DFT results

Q: What does r2SCAN+rVV10 give for a SnS$_2$-supported ZrSSe layer (S-Zr-Se upward) in AbC AcB registry (stacking sequence read from the bottom up, capital letters denote anions, lattice-matched by strain) (remark: not checked against measurements)?
A: The VBM at Γ relative to the vacuum level above is -6.162 eV, the fraction of the VBM state localized on layer 1 from the bottom is 0.00 %, the fraction of the VBM state localized on layer 2 from the bottom is 100 %, the M-valley conduction band edge E$_c$ relative to the vacuum level on the upper side is -5.377 eV, the projected weight of the lowest-energy conduction band state on layer 1 from the bottom is 45 % and the projected weight of the lowest-energy conduction band state on layer 2 from the bottom is 55 %.

Q: What does rev-vdW-DF2 give for a bilayer of H-MoSeTe (Te-Mo-Se from the bottom) on H-MoSeTe (Se-Mo-Te from the bottom) in AbA BcB stacking (atomic planes listed from the bottom, A/B/C for anions and a/b/c for cations) (remark: not checked against measurements)?
A: The valence band edge referenced to the upper vacuum level is -5.714 eV and the energy of the conduction band bottom with the top-side vacuum level set to zero is -4.564 eV.

Task: estimate the rev-vdW-DF2 with spin-orbit coupling result for a bilayer of GaSe-type GaInS2 (S-In-Ga-S from the bottom) on SnSe2 in AbC BaaB stacking (stacking sequence read from the bottom up, capital letters denote anions, lattice-matched by strain) (remark: not checked against measurements).
Answer: VBM at Γ relative to the vacuum level above -5.714 eV, fraction of the VBM state localized on layer 1 from the bottom 100 %, fraction of the VBM state localized on layer 2 from the bottom 0.00 %, M-valley conduction band edge E$_c$ relative to the vacuum level on the upper side -5.190 eV, projected weight of the lowest-energy conduction band state on layer 1 from the bottom 97 % and projected weight of the lowest-energy conduction band state on layer 2 from the bottom 3 %

Q: What does rev-vdW-DF2 give for the HfSe$_2$ monolayer supported on a polar α-In$_2$Se$_3$-like Al$_2$Se$_3$ monolayer (1×1 overlayer on a 1×1 polar substrate strained to fit, tetrahedral side up, substrate P↑ (toward HfSe$_2$)) (remark: not checked against measurements; rough, as the gap is nearly or fully closed)?
A: The valence band edge referenced to the upper vacuum level is -5.195 eV and the energy of the conduction band bottom with the top-side vacuum level set to zero is -5.192 eV.

Task: estimate the rev-vdW-DF2 with spin-orbit coupling result for HfSSe (Se-Hf-S from the top) on ZrS$_2$ in the AbC BcA stacking (stacking sequence read from the bottom up, capital letters denote anions, lattice-matched by strain) (remark: not checked against measurements).
Answer: VBM at Γ relative to the vacuum level above -5.748 eV, fraction of the VBM state localized on layer 1 from the bottom 0.00 %, fraction of the VBM state localized on layer 2 from the bottom 100 %, M-valley conduction band edge E$_c$ relative to the vacuum level on the upper side -5.522 eV, projected weight of the lowest-energy conduction band state on layer 1 from the bottom 83 % and projected weight of the lowest-energy conduction band state on layer 2 from the bottom 17 %

Q: What does DFT-LDA give for an NbOI2-type monolayer of TaOClBr (Cl and Br on alternate bridges, with the metals paired across Cl) (relaxed from a polar start) (remark: not checked against measurements; it has no polar well)?
A: The valence band edge referenced to the upper vacuum level is -5.749 eV and the energy of the conduction band bottom with the top-side vacuum level set to zero is -4.972 eV.

Task: estimate the rev-vdW-DF2 result for a bilayer of H-WSeTe (Se-W-Te from the bottom) in AbA CbC stacking (sites lettered from the bottom, anions in capitals) (remark: not checked against measurements).
Answer: valence band edge referenced to the upper vacuum level -4.286 eV and energy of the conduction band bottom with the top-side vacuum level set to zero -3.399 eV

Q: What does DFT-LDA give for an antiparallel bilayer of MgBr2 on SnSe2 in AbC AcB stacking (sites lettered from the bottom, anions in capitals, strained to a common lattice) (remark: not checked against measurements)?
A: The valence band edge referenced to the upper vacuum level is -5.932 eV and the energy of the conduction band bottom with the top-side vacuum level set to zero is -5.227 eV.

Q: What does optB86b-vdW give for a bilayer of GaSe-type Ga2SSe (S-Ga-Ga-Se from the bottom) on H-MoTe2 in AbA CaaC stacking (stacking sequence read from the bottom up, capital letters denote anions, lattice-matched by strain) (remark: not checked against measurements)?
A: The valence band edge referenced to the upper vacuum level is -4.848 eV and the energy of the conduction band bottom with the top-side vacuum level set to zero is -3.878 eV.

Q: What does optB86b-vdW give for a bilayer of HfSSe (Se-Hf-S from the bottom) on HfS2 in AbC AbC stacking (sites lettered from the bottom, anions in capitals, strained to a common lattice) (remark: not checked against measurements)?
A: The valence band edge referenced to the upper vacuum level is -5.813 eV and the energy of the conduction band bottom with the top-side vacuum level set to zero is -5.299 eV.

Task: estimate the rev-vdW-DF2 with spin-orbit coupling result for an antiparallel bilayer of boron phosphide in Ab Ba stacking (atomic planes listed from the bottom, A/B/C for anions and a/b/c for cations) (remark: not checked against measurements).
Answer: VBM energy at 0.94 of the way from Γ to K, with the vacuum level above the slab set to zero -5.288 eV, fraction of the VBM state localized on layer 1 from the bottom 50 %, fraction of the VBM state localized on layer 2 from the bottom 50 %, conduction band minimum relative to the vacuum above (at 0.82 of the way from M to K) -4.393 eV, projected weight of the lowest-energy conduction band state on layer 1 from the bottom 50 % and projected weight of the lowest-energy conduction band state on layer 2 from the bottom 50 %

Task: estimate the rev-vdW-DF2 result for antiparallel bilayer ZnI$_2$ (CdI$_2$ structure) in AbC AcB stacking (atomic planes listed from the bottom, A/B/C for anions and a/b/c for cations) (remark: not checked against measurements).
Answer: valence band edge referenced to the upper vacuum level -6.170 eV and energy of the conduction band bottom with the top-side vacuum level set to zero -4.380 eV

Q: What does DFT-LDA give for a PtSe$_2$-supported SnSSe layer (S-Sn-Se upward) in AbC BaC registry (stacking sequence read from the bottom up, capital letters denote anions, lattice-matched by strain) (remark: not checked against measurements)?
A: The valence band edge referenced to the upper vacuum level is -5.569 eV and the energy of the conduction band bottom with the top-side vacuum level set to zero is -5.256 eV.

Q: What does DFT-LDA give for a 6-layer stack of WSe2 in AbA BcB CaC AbA BcB AbA stacking (sites lettered from the bottom, anions in capitals) (remark: not checked against measurements)?
A: The valence band edge referenced to the upper vacuum level is -5.049 eV and the energy of the conduction band bottom with the top-side vacuum level set to zero is -4.172 eV.

Q: What does HSE06 on r2SCAN+rVV10 geometries give for SnSSe (S-Sn-Se from the top) on HfSe$_2$ in the AbC BcA stacking (stacking sequence read from the bottom up, capital letters denote anions, lattice-matched by strain) (remark: not checked against measurements)?
A: The VBM at Γ relative to the vacuum level above is -6.450 eV, the fraction of the VBM state localized on layer 1 from the bottom is 99 %, the fraction of the VBM state localized on layer 2 from the bottom is 1 %, the M-valley conduction band edge E$_c$ relative to the vacuum level on the upper side is -5.327 eV, the projected weight of the lowest-energy conduction band state on layer 1 from the bottom is 53 % and the projected weight of the lowest-energy conduction band state on layer 2 from the bottom is 47 %.